{"formula": "BaLaCoTaO6", "sg": "Cm", "xc": "r²SCAN+U", "average spin moment per Co atom including induced moments [μB]": 3}
{"formula": "CoNiMg6O8", "sg": "P4/mmm", "xc": "r²SCAN", "average spin moment per Ni atom including induced moments [μB]": 1.87, "average spin moment per Co atom including induced moments [μB]": 2.9}
{"formula": "WCs3Cl2F6", "sg": "C2/m", "xc": "r²SCAN+U", "average spin moment per W atom including induced moments [μB]": 1}
{"formula": "PdIr2Ni", "sg": "R-3m", "xc": "r²SCAN", "average spin moment per Ni atom including induced moments [μB]": 0.56}
{"formula": "MnNd4OSe6", "sg": "P6_3mc", "xc": "r²SCAN", "average spin moment per Mn atom including induced moments [μB]": 5}
{"formula": "CrZnY2O6", "sg": "P-1", "xc": "r²SCAN+U", "average spin moment per Cr atom including induced moments [μB]": 2}
{"formula": "Ca4Mn2O7", "sg": "Cmce", "xc": "r²SCAN", "average spin moment per Mn atom including induced moments [μB]": 3.79}
{"formula": "RbAgFe2Cl8", "sg": "C2/m", "xc": "r²SCAN+U+rVV10", "average spin moment per Fe atom including induced moments [μB]": 5}
{"formula": "Zn3ZrSc2", "sg": "P4/mmm", "xc": "r²SCAN", "average spin moment per Zr atom including induced moments [μB]": 0.54}
{"formula": "TaSnCrO6", "sg": "P-31c", "xc": "r²SCAN+U", "average spin moment per Cr atom including induced moments [μB]": 3}
{"formula": "CsTlWCl6", "sg": "P312", "xc": "r²SCAN+U+rVV10", "average spin moment per W atom including induced moments [μB]": 2}
{"formula": "C12H8MnN2O4", "sg": "C2/c", "xc": "r²SCAN+rVV10", "average spin moment per Mn atom including induced moments [μB]": 5}
{"formula": "FeMnLaSrO6", "sg": "Cm", "xc": "r²SCAN+U", "average spin moment per Mn atom including induced moments [μB]": 3, "average spin moment per Fe atom including induced moments [μB]": 5}
{"formula": "U3MnRb2O11", "sg": "R-3c", "xc": "r²SCAN+U", "average spin moment per Mn atom including induced moments [μB]": 5}
{"formula": "Na3Co2SbO6", "sg": "C2/m", "xc": "r²SCAN+U", "average spin moment per Co atom including induced moments [μB]": 3}
{"formula": "TcPbO3", "sg": "Fd-3m", "xc": "r²SCAN", "average spin moment per Tc atom including induced moments [μB]": 2.51}
{"formula": "RhRbF6", "sg": "R-3", "xc": "r²SCAN", "average spin moment per Rh atom including induced moments [μB]": 2}
{"formula": "IrCoAcO6", "sg": "P312", "xc": "r²SCAN+U", "average spin moment per Ir atom including induced moments [μB]": 3}
{"formula": "FeNaKCl4", "sg": "P2_1", "xc": "r²SCAN+U+rVV10", "average spin moment per Fe atom including induced moments [μB]": 4}
{"formula": "MgVO3", "sg": "Pnma", "xc": "r²SCAN+U", "average spin moment per V atom including induced moments [μB]": 1}
{"formula": "WZrO4", "sg": "I4_1/amd", "xc": "r²SCAN+U", "average spin moment per W atom including induced moments [μB]": 2}
{"formula": "Tl2NiFeF6", "sg": "I4/mmm", "xc": "r²SCAN+U", "average spin moment per Ni atom including induced moments [μB]": 2, "average spin moment per Fe atom including induced moments [μB]": 4}
{"formula": "o-RuMoP", "xc": "r²SCAN", "average spin moment per Mo atom including induced moments [μB]": 0.70}
{"formula": "FeZr3N", "sg": "Cmcm", "xc": "r²SCAN", "average spin moment per Fe atom including induced moments [μB]": 1.24}